{"formula": "(112̄0)-oriented V₂IrC surface", "sg": "P6₃/mmc", "case": "film 4.2 angstroms in thickness", "xc": "vdW-DF-C09", "remark": "doubtful: it includes the strain energy of another functional's geometry", "surface energy per unit area [J m⁻²]": 3.93}